cubic PdRhScMg (110) [F4̄3m], slab thickness = 11.2 Å; DFT-PBEsol; N(E) within ~0.2 eV of EF 0.502 states/eV per atom
tetragonal manganese disilicide [I4/mmm]; DFT-r2SCAN; magnetic moment per atom 0.3 μ_B/atom